Simulation summary

According to DFT-PBEsol, tetragonal ordered Sn0.75Ge0.25O2 in P-4m2 (at a pressure of 2.5 GPa) has a lowest optical phonon frequency at Γ (imaginary shown as negative) of 50.13 1/cm. According to DFT-PBEsol, trigonal Ga1 In2 La3 in P-3m1 has a stiffness matrix element C33 of 112.2 GPa, a stiffness matrix element C44 of 21.04 GPa, a Poisson's ratio νH in the Hill approximation of 0.315, a polycrystalline P-wave velocity of 3.515 km/s, a transverse elastic wave velocity in the polycrystal of 1.829 km/s and a Debye temperature ΘD from the average sound velocity of 200.1 K. According to DFT-PBEsol, orthorhombic ordered Cs0.5K0.5AuF4 in Imm2 has a mean atomic volume of 17.9 Å³/atom. At the rev-vdW-DF2 level, MnPt5 in Cmmm shows a magnetic moment per atom of 0.77 Bohr magnetons per atom. According to DFT-HSE06, cubic ordered K0.5Na0.5TaO3 in Fm-3m (biaxial ε∥ = -3%, (001) plane) has a computed smallest valence-to-conduction band gap at the same k-point of 3.707 eV, a strain energy of 42.43 meV per atom and an average in-plane stress (σxx + σyy)/2 (tensile > 0) of -19.14 GPa. According to AM05, tetragonal Hf1 Nb1 O4 in I-4m2 has a stiffness matrix element C33 of 158.8 GPa, a stiffness matrix element C44 of 23.99 GPa, a Poisson's ratio νH in the Hill approximation of 0.429, a polycrystalline P-wave velocity of 5.540 km/s, a transverse elastic wave velocity in the polycrystal of 1.952 km/s and a Debye temperature ΘD from the average sound velocity of 278.2 K. At the DFT-r2SCAN level, triclinic Al1 Cu1 In1 Li1 S3 Te1 in P1 shows an electron effective mass of 0.27 mₑ. At the TASK level, tetragonal Be1 Se2 Zn1 in I-42d ([110]–[001] shear strain: +1.5%) shows a computed band gap Eg of 4.01 eV. Measurements on Al1 Mn1 (τ, P4/mmm) at ambient pressure find an ordered moment of 1.94 μB (for Mn). According to DFT-r2SCAN, tetragonal Al1 Mn1 in P4/mmm (at a pressure of 10 GPa) has a DOS near EF (about ±0.2 eV) of 0.545 states/eV per atom, a mean magnitude of the group velocity on the Fermi surface of 4.688 10⁵ m/s, a spin polarization near the Fermi level of -26.17 % and a maximum local spin moment of 2.790 μB. According to DFT-HSE06, SrMgC2O6 in R-3 has a mean atomic volume of 11.6 Å³/atom. According to r2SCAN+SOC, ZrTa2C in P63/mmc (on the lattice of ZrW2C) has a DOS near EF (about ±0.2 eV) of 0.772 states/eV per atom. According to DFT (LDA), rhombohedral O1 Sc3 in R-3c has a mean atomic volume of 16.6 Å³/atom. At the DFT-r2SCAN level, trigonal Ge1 Mg1 O6 Sc2 in P-3m1 shows a lowest optical phonon frequency at Γ (imaginary shown as negative) of 49.34 1/cm. At the DFT-r2SCAN level, triclinic Hg2 Mn1 S2 Se2 Zn1 in P1 ((001)-plane biaxial strain: +3%, cell clamped out of plane) shows a mean NN distance of 2.513 angstrom, a min. Zn–1NN distance of 2.419 angstrom and a distance from Zn to its farthest first-shell neighbor of 2.531 angstrom. According to SevenNet-0 (machine-learned potential), rhombohedral Al4 As2 B1 Sb3 in R3m (remark: without LO-TO splitting) has a highest optical phonon frequency at Γ of 508 1/cm. At the r2SCAN+SOC level, hexagonal Al1 Sr2 Zn3 in P-6m2 shows a computed band gap Eg of 0.00 eV.